| compound | case | method | remark | O 1s XPS binding energy shift (initial-state approximation) referenced to the mean of all O sites in the defect-free film [eV] | defect-induced initial-state shift in the O 1s binding energy of the same atom [eV] |
|---|---|---|---|---|---|
| low-density amorphous InGaZnO₄ (5.53 g/cm³) | O atom (bonded to 2 In and 1 Zn; 2.96 Å from the defect) at an O vacancy holding one H (charge -1; as H on metal; the missing O was bonded to 4 In; nearest metals In at 1.9 Å, In at 2.0 Å, In at 2.5 Å, In at 2.7 Å and Ga at 3.6 Å) | DFT (r2SCAN) | not checked against measurements; a learned potential made the glass; metals trap two of the electrons, and in HSE06 such forms are almost never as stable as charge +1; includes a lasting rearrangement of the glass; without the cell's charged background, about 0.2 eV higher per unit of positive charge; with the core hole its sign may differ | -0.53 | -0.12 |
| amorphous indium gallium zinc oxide with an atomic ratio of In:Ga:Zn = 4:2:3 | O atom (neighbours Zn at 1.89 Å (which has 4 O), In at 2.07 Å (4 O), In at 2.15 Å (6 O); 2.56 Å from the defect) at interstitial H (charge -1; as H on metal; nearest metals In at 1.8 Å, In at 2.0 Å, Ga at 2.8 Å, Zn at 3.3 Å and Zn at 3.4 Å) | DFT (r2SCAN) | not checked against measurements; a learned potential made the glass; usually not the lowest form at this charge; includes a lasting rearrangement of the glass; without the cell's charged background, about 0.2 eV higher per unit of positive charge; with the core hole its sign may differ | -0.26 | -0.59 |